Simulation summary

formula & case & method & remark & energy relative to the polar o-phase (Pca2_1) [meV per formula unit] \\
\hline
La-doped m-ZrO$_{2}$ (P21/c, 6.25% cation substitution, charge-compensating vacancies at 1.56% of O sites, dopants sequentially filling neighboring cation planes normal to the polar-phase b axis) & Zr$_{30}$La$_{2}$O$_{63}$ cell at its equilibrium lattice parameters & DFT-r2SCAN & not checked against measurements & -27.5 \\
antipolar Pbca-Hf$_{0.5}$Zr$_{0.5}$O$_{2}$ with 3.12% of the host cations replaced by indium and 3.12% by tantalum & relaxed lattice parameters and positions (zero stress), one Hf$_{15}$Zr$_{15}$InTaO$_{64}$ SQS, no configurational averaging & DFT (LDA) & not checked against measurements & -16.4 \\
P21/c ZrO$_{2}$ with 3.12% of the cations replaced by Y and 3.12% by Nb & relaxed lattice parameters and positions (zero stress), one Zr$_{30}$YNbO$_{64}$ SQS, no configurational averaging & DFT-r2SCAN & not checked against measurements & -46.9 \\
tetragonal HfO$_{2}$ (P42/nmc) with Ce on 12.5% of cation sites in a layer-by-layer filling of adjacent cation planes normal to the polar phase's c axis & Hf$_{28}$Ce$_{4}$O$_{64}$ cell at its equilibrium lattice parameters & DFT-r2SCAN & the same calculation in r2SCAN+rVV10 missed its lab check; the tetragonal cell is distorted, and is tetragonal only on average & 38.9 \\